DFT results

| compound | space group | system | method | remark | result |
|---|---|---|---|---|---|
| PbHfO3 | R-3c, No. 167 | - | ωB97X | - | extinction coefficient at 589 nm 0.000; extinction coefficient at 193 nm 0.000 |
| TiSi3C4 | Amm2, No. 38 | - | PBE0-1/3 | - | computed widest gap near the Fermi level 3.664 eV; computed gap between filled and empty levels 3.664 eV |
| AuAg5Zn6 | P-1 | - | hybrid DFT (HSE06) | doubtful: the k-mesh, or the interpolation on it, may be too coarse | density of states within about 0.4 eV of the Fermi level 0.203 states/eV per atom |
| Ca4NiO6 | R-3c | - | DFT (r2SCAN) | - | computed widest gap near the Fermi level 1.791 eV; computed gap between filled and empty levels 1.791 eV |
| SrBe2N2 | I4/mcm, No. 140 | (100) slab, 8.4 Å film | TASK | - | ionization potential 4.44 eV |
| MnSnS4 | P2/m, No. 10 | two-dimensional (2D) nanosheet, 3 layers | r²SCAN+rVV10 | - | density of states within about 0.2 eV of the Fermi level 0.073 states/eV per atom; spin polarisation near the Fermi level 35.91 %; largest spin moment on one atom 3.278 μB |
| TiNb2Ga2 | P4/mbm | - | hybrid DFT (HSE06) | - | density of states within about 0.2 eV of the Fermi level 0.524 states/eV per atom |
| Hf2ZrGeO8 | I-42m | neutral O vacancy (3-fold site), 24-atom cell | hybrid DFT (HSE06) | - | computed widest gap near the Fermi level 3.088 eV; computed gap between filled and empty levels 2.212 eV |